Crystal, Space group, System, Method, Result
Ge3SiO8, "C2/m, no. 12", "uniaxial ε_[001] = -2.4%, ε⊥ = 0", r²SCAN, ⟨dNN⟩ 1.811 Å; minimum first-shell coordination distance d_min of Ge 1.846 Å; largest Ge–ligand distance in the first coordination shell 1.887 Å
TiNbC2, "R-3m, no. 166", under +1.8% shear between [1-100] and [11-20], r²SCAN, ⟨dNN⟩ 2.185 Å; minimum first-shell coordination distance d_min of C 2.177 Å; largest C–ligand distance in the first coordination shell 2.230 Å
InAlO3, "R3c, no. 161", "+2.25% equibiaxial strain in (0001), other strain components zero", GGA-PBEsol, ⟨dNN⟩ 1.966 Å; minimum first-shell coordination distance d_min of O 1.923 Å; largest O–ligand distance in the first coordination shell 2.299 Å
Pt4SSe4Te3, "Pm, no. 6", under +2.4% shear between [010] and [001], r2SCAN+D3(BJ), ⟨dNN⟩ 2.539 Å; minimum first-shell coordination distance d_min of Pt 2.459 Å; largest Pt–ligand distance in the first coordination shell 2.658 Å